First-principles data

- ZnHgTe2 in P-4m2: r2SCAN+D3(BJ)-ATM average volume per atom 31.4 Å3/atom